Simulation summary

Formula & Space group & Method & Result \\
\hline
OsPbBa2O6 & P-1 & r²SCAN & volume per atom 15.9 Å³ per atom \\
C11H11NO3 & P-1 & r2SCAN+rVV10 & ΔHf -0.26 eV per atom \\
C10H7Br2NO3S & P-1 & r2SCAN+rVV10 shifted to the HSE06 gap & principal refractive index at 589 nm (46° from a) 1.58; refractive index at 589 nm at 31° to the c axis 2.02; 589 nm refractive index along an indicatrix axis inclined at 45° to b 2.07 \\
C7H8BrNO2 & P21/c & r2SCAN+rVV10 shifted to the HSE06 gap & refractive index in the long-wavelength limit 1.77; ε_inf 3.13; n at 589 nm 1.82; birefringence Δn at long wavelengths 0.193; birefringence (λ = 589 nm) 0.215; Abbe value 23 \\